Within HSE06, Sr2Hg4In2BiSb (Cm) (remark: doubtful: it includes the strain energy of another functional's geometry) is found to have an excess enthalpy over a mechanical mixture of C2/m SrHg2InBi and C2/m SrHg2InSb of 0.582 meV/atom.